| Formula | Space group | Case | Theory | Remark | Result |
|---|---|---|---|---|---|
| clean Mo(110) surface | - | C atom (bonded to 2 H, C and Al, and to Mo of the surface; one of 3 alike) of intact adsorbed AlEt3, surface coverage 0.89 nm⁻² | RPBE ΔSCF on r²SCAN+rVV10 geometries | not checked against measurements; at best metastable, as a reacted form is lower | core-level C 1s binding-energy shift (relative to C bonded to 2 H, C and Al in gaseous AlEt3, after adding the adsorbate-free surface's work function) -1.27 eV |
| α-cristobalite SiO2(101) with 4.9 single silanols per nm² | - | C atom (in C4H10AlO4; bonded to 3 H and C; one of 2 alike) of the adsorbed product of the step O-AlMe(OiPr)* + O3 → O-Al(OiPr)(CH2-OOOH)* (earlier: AlMe2(OiPr) monomer binds at O-H and loses Me as CH4), coverage 0.61 per nm² | r²SCAN ΔSCF on r²SCAN+rVV10 geometries | not checked against measurements; the product may have lower forms | core-level C 1s binding-energy shift (relative to C bonded to 3 H and C in gaseous AlMe2(OiPr)) -0.33 eV; initial-state part of the C 1s shift (relative to C bonded to 3 H and C in gaseous AlMe2(OiPr)) 0.38 eV; final-state (screening) part of the C 1s shift (relative to C bonded to 3 H and C in gaseous AlMe2(OiPr)) -0.71 eV |
| clean C54-TiSi2(001) slab | - | surface Ti atom (bonded to 8 Si, and to P of the adsorbate; level with the adsorbate-free surface's top heavy atom) beside intact adsorbed PH3, surface coverage 0.64 nm⁻² | r²SCAN+rVV10 | the thin slab distorts; the surface is metastable, as it has a lower form; at best metastable, as a reacted form is lower | shortest bond length Ti-Si 2.54 Å; longest bond length Ti-Si 2.88 Å; bond length Ti-P (to the adsorbate) 2.58 Å |
| diamond cubic Si | Fd-3m | B on Si's site next to interstitial C, charge 0, spin 1/2, about C2v symmetry, nucleus: Si with 4 Si at 2.35 to 2.36 Å, 5.41 Å from the atom with the most spin, mean of 4 alike | PBEsol on HSE06 geometries | - | net spin on the atom (in its Voronoi cell) 0.011 electrons |
| gaseous Be | - | name: beryllium atom | ωB97M-V//ωB97X-D3(BJ) | not checked against measurements | adiabatic ionization energy 9.03 eV |
| MoOFCl → MoOCl + F (gas phase) | - | - | ωB97M-V//ωB97X-D3(BJ) | not checked against measurements | bond dissociation energy at 0 K 5.64 eV |
| In-Ga-Zn oxide (amorphous, 2:2:1 metal atomic ratio) | - | O atom (bonded to 1 In and 2 Ga; 2.22 Å from the defect) at interstitial H (charge -1; as a hydroxyl; nearest metals Ga at 2.7 Å, In at 2.7 Å, In at 2.8 Å, In at 2.9 Å and In at 3.1 Å) | r2SCAN | such values missed their lab check; a learned potential made the glass; metals trap two of the electrons, and in HSE06 such forms are almost never as stable as charge +1 | quadrupole coupling C_Q of ¹⁷O 5.22 MHz; field-gradient asymmetry η 0.18 |
| single-layer WS2 on CaC sites between a lower MoS2 layer on AbA sites and an upper MoS2 layer on AcA sites | - | anion positions in capital letters, lowest plane first, strained to remove the lattice mismatch | r²SCAN+rVV10 | not checked against measurements | valence band maximum relative to the vacuum above (at Γ) -5.476 eV; share of the valence band maximum on layer 1 from the bottom 21 %; share of the valence band maximum on layer 2 from the bottom 63 %; share of the valence band maximum on layer 3 from the bottom 15 %; conduction band minimum relative to the vacuum above (at K) -4.387 eV; share of the conduction band minimum on layer 1 from the bottom 0.00 % |
| an isolated pair of neutral Ag atoms | - | lowest electronic state found, relative to the separate atoms | scalar-relativistic ωB97M-V | not checked against measurements | interaction energy (2.4 Å apart) -1.550 eV |
| In-Ga-Zn oxide (amorphous, 3:1:1 metal atomic ratio) | - | In atom (bonded to 6 O; 3.54 Å from the defect) at an O vacancy (charge 0; the missing O was bonded to 3 In and 1 Ga; nearest metals In at 1.7 Å, Ga at 1.7 Å, In at 2.6 Å, In at 2.8 Å and In at 3.5 Å) | LAK on r²SCAN geometries | such values missed their lab check, which had only other elements; a learned potential made the glass | quadrupole coupling C_Q of ¹¹⁵In -146 MHz |
| a single Ag adatom on bare β-Si3N4(0001) | - | unreacted with the surface | PBEsol | the same calculation in r2SCAN+rVV10 missed its lab check; the surface is metastable, as it has a lower form | binding energy against the free atom (positive if bound) 2.42 eV |
| O-vacancy defect in amorphous InGaZnO4 | - | - | HSE06 | a learned potential made the glass; not checked against measurements; the RPA puts such levels lower in energy | standard deviation over samples of the transition level (+2/0, between each charge's most stable site) 0.06 eV |
| the gas-phase dissociative electron attachment e⁻ + Al(OSiH3) → Al⁻ + SiH3O | - | - | CCSD(T)//ωB97X-D3(BJ) | not checked against measurements | thermochemical threshold energy at 0 K 5.56 eV |
| clean TiO2-terminated (001) surface of tetragonal SrTiO3 | - | etch step *OH + *OH → *O + H2O(g) (H2O forming from OH and a neighbouring OH; once the site has reacted with 2 HBr), 1.21 nm² slab cell | RPBE//r²SCAN+rVV10 | not checked against measurements; other bonds change too; the initial surface may have a lower form | reaction energy (to the separated products, at the best site found) 0.73 eV |
| a-In-Ga-O (In:Ga = 3:1) containing an H_i defect | - | structure 4, 180 atoms per cell, EF = EC, μ = ½E(H2) | DD-PBE0 | a learned potential made the glass; not checked against measurements | formation energy at the most stable site (charge +1) -0.88 eV; formation energy at the most stable site (charge -1, counting only the hydride at -1) 0.68 eV; formation energy at the most stable site (charge -1, as a hydroxyl beside two trapped electrons) 0.32 eV |
| gaseous NHtBu⁻ | - | singlet, anion of: tert-butylaminyl radical | ωB97X-D3(BJ) | - | zero-point energy 3.616 eV |
| pseudomorphic Ni/Al(111) | - | 2 ML coverage | r²SCAN+rVV10 | - | work function 4.15 eV; shortest distance from the first layer to substrate Al 2.42 Å; magnitude of the top layer's Hirshfeld spin moment per atom 1.05 μB; top layer's d-band centre relative to the Fermi level -1.81 eV |
| bare, unpassivated (110) RuAl | - | F atom (in C4F3; bonded to C; F-C 1.31 Å; one of 2 alike) of reacted hexafluorobutadiene (split into 3 × F (on Al and Ru) and C4F3 (on Al and Ru)), surface coverage 1.00 nm⁻² | r²SCAN ΔSCF on r²SCAN+rVV10 geometries | not checked against measurements; other products may be lower | core-level F 1s binding-energy shift (relative to F bonded to C in gaseous C4F6, 1.31 Å from its heavy neighbour, after adding the adsorbate-free surface's work function) -2.57 eV; initial-state part of the F 1s shift (relative to F bonded to C in gaseous C4F6, 1.31 Å from its heavy neighbour, after adding the adsorbate-free surface's work function) -0.26 eV; final-state (screening) part of the F 1s shift (relative to F bonded to C in gaseous C4F6, 1.31 Å from its heavy neighbour, after adding the adsorbate-free surface's work function) -2.31 eV |
| rhombohedral moly disulfide | - | Ru replacing Mo (Ru_Mo) | r²SCAN+rVV10 with HSE06 band edges | less sure for a partly filled d or f shell; a lower state may be missing | transition level above valence band (0/-1) 1.22 eV; transition level below conduction band (0/-1) 0.21 eV |
| reaction HF + SiF2(CH2SiH3)2 → SiH3(CH3) + SiF3(CH2SiH3) in aqueous solution | - | 1 M in pure H2O, no dissociation, no explicit solvent waters | ωB97M-V/C-PCM//B3LYP-D4 | checked against only a few measurements | Gibbs energy of reaction at 25 °C -124.7 kJ/mol |
| amorphous TiO2 with 4.1×10¹⁴ OH/cm² | - | reaction Ru(tmm)(CO)3 → Ru(tmm)(CO)2* + CO (Ru(tmm)(CO)3 = tricarbonyl(trimethylenemethane)ruthenium) at a full inhibitor layer of butanethiol (bound by BuSH + OH* → C4H9S* + H2O; 2.7 per nm²), less one molecule per cell,, in-plane cell area 1.46 nm² | ωB97M-V//r²SCAN+rVV10 | not checked against measurements; its electronic state is in doubt; one patch of a glass that a learned potential made | reaction energy (from the separated reactants to the separated products) 0.69 eV |
| gas-phase reaction cyclo[CH(CH(CH3)2)CH2CH2CH(CH3)CH2CH2] → cyclo[C(CH3)CH2CH2CH(CH(CH3)2)CH2CH] + H2 | - | - | ωB97M(2)//PBE0-D3(BJ) | not checked against measurements | reaction enthalpy at 298 K 110.4 kJ/mol |
| threefold-coordinated Si atom bonded to two Si and one O, close to the HfO2/Si(001) interface | - | 0.4 Å into the Si from interface 1, the upper (001) face of Si against HfO2, total charge 0, reaction: Si• + H2 → Si-H + H | RPBE | one path at one site in one model; the released atom ends up bonded, not free; the same calculation in HSE06 missed its lab check | forward barrier 0.82 eV |
| AlCl3 adsorbed on clean cubic TaN(100) (distorted) | - | intact molecule, surface coverage 0.65 nm^-2 | r²SCAN+rVV10 | the thin slab distorts; the surface is metastable, as it has a lower form | net Bader charge on the adsorbate 0.04 e; work function change on adsorption 0.49 eV |